Calculated properties

| compound | space group | theory | theoretical band gap [eV] |
|---|---|---|---|
| triclinic MoTe4Br | P-1 | r2SCAN+rVV10 | 0.94 |
| TlNiAsO4 | R-3 | hybrid DFT (HSE06) | 4.47 |